(110) Ag$_2$CdS$_3$SeSi surface (space group Cm), terminated by half a plane of Cd, with Se beneath, from the bulk band edges by r²SCAN -> electron affinity (EA) 4.07 eV
GeSi15 (space group P-1), (131) surface, ending in GeSi15 over GeSi15, from the bulk band edges by r²SCAN -> electron affinity (EA) 4.30 eV
Cu2MgSnTe4 (space group I-42m), (001) surface, ending in half a plane of Cu over 2 Te, from the bulk band edges by HSE -> electron affinity (EA) 4.18 eV
(100) dysprosium ferrite orthoferrite surface, terminated by 2 O, with Dy beneath, from the bulk band edges by HSE (remark: 4f levels left out) -> electron affinity (EA) 3.24 eV
(11-20) 2H-silver cobaltite surface (space group P6$_3$/mmc), AgCoO$_2$-terminated, with AgCoO$_2$ beneath, from the bulk band edges by r²SCAN+U -> electron affinity (EA) 3.78 eV
(0001) As$_4$GeSe$_7$ surface (space group P-3m1), Se-terminated, with As, Se and As beneath, from the bulk band edges by HSE -> electron affinity (EA) 4.59 eV
Sr5Ge2P6 (space group Pbam), (010) surface, ending in Sr over P, from the bulk band edges by r²SCAN+rVV10 -> electron affinity (EA) 1.81 eV
(10-10) BaF$_6$Mn$_2$ surface (space group P-31m), terminated by 2 F, with Mn beneath, from the bulk band edges by HSE -> electron affinity (EA) 1.72 eV
MgS (space group R3m), (01-12) surface, ending in half a plane of Mg over S, Mg and S, from the bulk band edges by HSE -> electron affinity (EA) 2.71 eV
(010) HgNaO$_4$P surface (space group Cmcm), terminated by half a plane of O, with Hg beneath, from the bulk band edges by r²SCAN -> electron affinity (EA) 4.85 eV
(11-1) ordered CuGaTe$_{0.5}$Se$_{1.5}$ surface (space group C2), Cu-terminated, with GaSe$_2$ beneath, from the bulk band edges by HSE -> electron affinity (EA) 4.19 eV
(011) Au$_2$BaS$_4$Sn surface (space group C222$_1$), AuS$_2$-terminated, with 2 S beneath, from the bulk band edges by r²SCAN+rVV10 -> electron affinity (EA) 4.49 eV
FePtSbO6 (space group P-31c), (10-12) surface, ending in 2 O over 2 O and PtSb, from the bulk band edges by HSE -> electron affinity (EA) 5.26 eV
(100) Ga$_2$MoO$_6$V surface (space group C2/c), Ga-terminated, with O beneath, from the bulk band edges by r²SCAN+U -> electron affinity (EA) 4.21 eV
(0001) CsNdTe$_2$ surface (space group R-3m), terminated by half a plane of Cs, with Te beneath, from the bulk band edges by r²SCAN+rVV10 (remark: 4f levels left out) -> electron affinity (EA) 0.36 eV
(110) half-Heusler NiSnTh surface, NiSnTh-terminated, with NiSnTh beneath, from the bulk band edges by r²SCAN -> electron affinity (EA) 3.32 eV